First-principles data

Calculations on rhombohedral LiCoCl<sub>3</sub> (#161) with a study of an altermagnet's splitting in HSE06 (with r2SCAN's k-mesh correction) (remark: from a coarse k-mesh) yield an average altermagnetic splitting ⟨ΔE⟩ from HSE06 of 0.025 eV.

With r2SCAN, we obtain for CuMnWO6 (P-421m) a crystal density of 7.16 g cm⁻³, a ΔE vs. competing phases of 54 meV atom⁻¹ and an energy of cohesion of 5.38 eV/atom.

Calculations on BaMnF4 (Cmc21) with r2SCAN+U yield a calculated direct band gap of 4.19 eV.

With r2SCAN, we obtain for monoclinic CsRbO (#11) a calculated direct band gap of 1.89 eV.